First-principles data

Crystal; Space group; System; Theory; Remark; Volume [Å³ per atom]
Pb3ZrTi2O9; P4mm; -1% biaxial strain in the (001) plane; SevenNet-l3i5 (machine-learned potential); doubtful: it relaxed to a cell whose proportions differ from the given one's by over 8%; 14.6